Calculations on Cl at the C position neighboring O in an interstitial position in 4H-SiC (space group P63mc) (4H polytype, charge +3, on the C site with 4 Si at 1.88 to 1.90 Å, atom: C with 1 O at 1.43 Å and 3 Si at 1.81 to 1.88 Å, 1.4 Å from the defect) with DFT-r2SCAN yield a net Bader charge on C in the ground state of -1.52 e and a Bader charge difference Δq of C (defective minus pristine crystal) of 1.21 e. With r²SCAN on r²SCAN+rVV10 geometries, we obtain for a C atom (bonded to 3 H and Si; one of 3 alike) of intact adsorbed SiMe3(OH) on bare Pnma-NiSi(010) (shortest cell edge along b) (adsorption density 0.89 nm⁻²) (remark: the thin slab distorts; the surface is metastable, as it has a lower form; the hole is probably overscreened in this small cell) a Q_Bader of C (final state, incl. core-hole charge) of -1.44 e and an extra electrons in the adsorbate's Bader volumes with the core hole relative to the ground state (overestimate of charge transfer) of 0.31. Calculations on a C atom (bonded to F and 2 C; one of 2 alike) of intact adsorbed hexafluorobutadiene on bare Si0.5Ge0.5(100), with buckled dimers (p(2×2)) (coverage 0.82 per nm²) with r²SCAN on r²SCAN+rVV10 geometries (remark: one random arrangement of the alloy) yield a C Bader charge (ground state) of 0.58 e. With r²SCAN on r²SCAN+rVV10 geometries, we obtain for a C atom (in C5H14OSbSiTe; bonded to 3 H and Si; one of 3 alike) of the adsorbed product of the step O-Sb(OEt)2* + Te(SiMe3)2 → O-Sb(OEt)(Te(SiMe3))* + SiMe3(OEt) (earlier: Sb(OEt)3 binds at O-H and loses OEt as EtOH) on (101) face of alpha-cristobalite SiO2 carrying 4.9 hydroxyls per square nanometre as single silanols (adsorption density 0.61 nm⁻²) (remark: the product may have lower forms; less sure, as electrons probably drifted into a level that the hole pulls down) a Q_Bader of C (final state, incl. core-hole charge) of -1.40 e and an extra electrons in the adsorbate's Bader volumes with the core hole relative to the ground state (overestimate of charge transfer) of 0.07. Calculations on a C atom (bonded to H and 2 C; one of 4 alike) of intact adsorbed HfCp(NMe2)3 on pristine CoSi2(111) terminated by a complete Si–Co–Si triple layer (adsorption density 0.91 nm⁻²) with r²SCAN on r²SCAN+rVV10 geometries (remark: partly dissociated, with a bond stretched by over 18%; the hole is probably overscreened in this small cell; a charge-transfer final state, so the main line may lie higher) yield a Q_Bader of C (final state, incl. core-hole charge) of -1.25 e and an extra electrons in the adsorbate's Bader volumes with the core hole relative to the ground state (overestimate of charge transfer) of 0.67. With r²SCAN on r²SCAN+rVV10 geometries, we obtain for a C atom (bonded to O and W, and to N of the surface; C-O 1.33 Å, C-W 2.22 Å, C-surface N 1.35 Å) of intact adsorbed W(CO)6 on AlN(10-10) (clean surface) (adsorption density 1.08 nm⁻²) (remark: at best metastable, as a reacted form is lower; a bond of the surface opens) a C Bader charge (ground state) of 1.04 e. Calculations on a C atom (in C9H24HfN3; bonded to 3 H and N; one of 3 alike) of the adsorbed product of the step O-H* + Hf(NEtMe)4 → O-Hf(NEtMe)3* + HNEtMe on hydroxylated m-ZrO2(-111) termination (per nm²: 2.3 terminal OH, 2.3 μ-OH, 2.3 H2O) (adsorption density 0.75 nm⁻²) with r²SCAN on r²SCAN+rVV10 geometries (remark: the product may have lower forms) yield a C Bader charge (ground state) of 0.38 e, a Q_Bader of C (final state, incl. core-hole charge) of -0.77 e, an extra electrons in the adsorbate's Bader volumes with the core hole relative to the ground state (overestimate of charge transfer) of 0.13 and a max–min spread in initial-state C 1s chemical shifts among like atoms of 0.27 eV. Calculations on a C atom (in a molecule with no bond to the surface; bonded to 3 C and Hf; one of 2 alike) of intact adsorbed Hf(MeCp)2Me(OMe) on β-Si3N4(0001) termination carrying 6.0 NH2 + 6.0 NH per nm² (adsorption density 0.67 nm⁻²) with r²SCAN on r²SCAN+rVV10 geometries yield a C Bader charge (ground state) of -0.14 e, a Q_Bader of C (final state, incl. core-hole charge) of -1.26 e and an extra electrons in the adsorbate's Bader volumes with the core hole relative to the ground state (overestimate of charge transfer) of 0.05.